bare Ni(111) substrate, ordered monolayer of the phosphonic acid C12H24F3O3P (R-PO(OH)2 → RPO3H* + ½ H2, R = 12,12,12-trifluorododecyl), 3.85 molecules per square nanometre, with 1 in the computational cell by optB88-vdW on rev-vdW-DF2 geometries (remark: not checked against measurements; uncertain by about 0.2 μB) → change in the ferromagnetic slab's spin moment on coating 0.2 μB per molecule
cleavage of the Si–O bond in the Hf silicate model cluster Si(OH)3-OHf(OH)3 by aqueous H3PO4, 3 additional explicit water molecules, 1 M etchant, associative mechanism by B3LYP-D4/C-PCM (remark: this method missed its lab check; the metal has fewer neighbors than in many solids, so may react far more easily than its film; the metal may hold too few waters; forms with a further bridge, which can be much lower, were left out) → Gibbs energy rise at 25 °C (between the two points that set ωB97M-V's barrier) 86.3 kJ/mol